Simulation summary

KLiHgF6 (P312) by r2SCAN → lattice constant a 5.370 Å, lattice constant c 5.792 Å, density 4.140 g/cm³, mean distance to the nearest neighbour 2.093 Å
BaAg2SiS4 (I222) by r2SCAN → lattice constant a 6.691 Å, lattice constant b 6.918 Å, lattice constant c 8.013 Å, density 4.561 g/cm³, mean distance to the nearest neighbour 2.370 Å
TaMoN2 (Pmma) by PBEsol → lattice constant a 5.733 Å, lattice constant b 2.888 Å, lattice constant c 4.926 Å, density 12.41 g/cm³, mean distance to the nearest neighbour 2.188 Å
ZrCu2Ni2Ga (Imm2), (001) in-plane biaxial strain of +1% by r2SCAN → lattice constant a 4.799 Å, lattice constant b 4.954 Å, lattice constant c 6.711 Å, density 8.440 g/cm³, mean distance to the nearest neighbour 2.516 Å, shortest distance from Ga to its first shell of neighbours 2.758 Å
In2AlP2As (P3m1), (0001) in-plane biaxial strain of -4.5% by r2SCAN → lattice constant a 3.937 Å, lattice constant c 10.35 Å, density 4.705 g/cm³, mean distance to the nearest neighbour 2.428 Å, shortest distance from In to its first shell of neighbours 2.483 Å, longest distance from In to its first shell of neighbours 2.624 Å
PdNiO2 (R-3m) by r2SCAN → lattice constant a 2.858 Å, lattice constant c 17.91 Å, density 7.748 g/cm³, mean distance to the nearest neighbour 1.941 Å, shortest distance from Ni to its first shell of neighbours 1.921 Å, longest distance from Ni to its first shell of neighbours 1.921 Å
Li2LaAlO4 (I-42m), (110) in-plane biaxial strain of +1.6% by r2SCAN → lattice constant a 5.201 Å, lattice constant c 6.766 Å, density 4.425 g/cm³, mean distance to the nearest neighbour 1.909 Å, shortest distance from La to its first shell of neighbours 2.413 Å, longest distance from La to its first shell of neighbours 2.839 Å
TiTaB2 (Amm2) by r2SCAN → lattice constant a 3.086 Å, lattice constant b 3.276 Å, lattice constant c 8.602 Å, density 9.563 g/cm³, mean distance to the nearest neighbour 2.108 Å
CdZn3Se3Te (P3m1), -0.75% uniaxial strain along [11-20] by r2SCAN → lattice constant a 4.139 Å, lattice constant c 13.83 Å, density 5.478 g/cm³, mean distance to the nearest neighbour 2.512 Å, shortest distance from Cd to its first shell of neighbours 2.627 Å, longest distance from Cd to its first shell of neighbours 2.741 Å
cubic spinel Zn2GeO4 by r2SCAN → lattice constant a 8.329 Å, density 6.148 g/cm³, mean distance to the nearest neighbour 1.872 Å, mean distance from Ge to its 4 nearest neighbours 1.783 Å [lab value: Zn2GeO4 (R-3): density = 4.823 g/cm³]
SrZnAsF (P4/nmm) by r2SCAN → lattice constant a 4.099 Å, lattice constant c 9.118 Å, density 5.352 g/cm³, mean distance to the nearest neighbour 2.520 Å
Al2NP (R3m), (0001) in-plane biaxial strain of -1.2% by r2SCAN+D3(BJ) → lattice constant a 3.401 Å, lattice constant c 17.39 Å, density 2.830 g/cm³, mean distance to the nearest neighbour 2.011 Å, shortest distance from P to its first shell of neighbours 2.226 Å, longest distance from P to its first shell of neighbours 2.325 Å
CdZn6S7 (R3m) by HSE06 → lattice constant a 3.876 Å, lattice constant c 66.82 Å, density 4.178 g/cm³, mean distance to the nearest neighbour 2.358 Å, shortest distance from S to its first shell of neighbours 2.341 Å, longest distance from S to its first shell of neighbours 2.533 Å
GdGaAl3 (I4mm) by PBEsol → lattice constant a 4.131 Å, lattice constant c 11.24 Å, density 5.331 g/cm³, mean distance to the nearest neighbour 2.648 Å
Cu10InSn (C2/m), (010) in-plane biaxial strain of -0.8% by r2SCAN → lattice constant a 7.678 Å, lattice constant b 7.770 Å, lattice constant c 5.567 Å, density 9.250 g/cm³, mean distance to the nearest neighbour 2.536 Å, shortest distance from Sn to its first shell of neighbours 2.631 Å
NaLi2MoF6 (R-3), +1.5% axial strain in the [0001] direction by HSE06 → lattice constant a 5.293 Å, lattice constant c 15.14 Å, density 3.348 g/cm³, mean distance to the nearest neighbour 1.935 Å, shortest distance from F to its first shell of neighbours 1.875 Å, longest distance from F to its first shell of neighbours 2.409 Å